According to r2SCAN, a (100) slab of GaPt2CaSi (P4/nmm) (8.3 Å slab) has a work function of 3.95 eV.
According to r2SCAN, a (110) film of Zr4NS (about 8 Å thick ({100} on the underlying tetragonal axes)) has a work function of 3.06 eV.
At the HSE06 level, a (100) film of CoGe2 (about 7 Å thick, with Ni for the outermost Co) shows a work function of 4.82 eV.
At the r2SCAN level, the (11-20) surface of WRuNiSi3 (R3m) (3.9 Å film) shows a work function of 4.78 eV.
According to PBEsol, the (11-20) surface of TaMoN2 (P-3m1) (8.6 Å film) has a work function of 3.78 eV.
According to HSE06, a (110) slab of Sn2Pt3 (Pnma) (8.9 Å slab) has a work function of 4.70 eV.
At the r2SCAN level, a (100) slab of ZnAuMg6 (I4/mmm) (6.8 Å slab) shows a work function of 3.87 eV.
At the r2SCAN level, a (10-10) slab of In4Ag2PdBa (R-3m) (4.0 Å slab) shows a work function of 3.78 eV.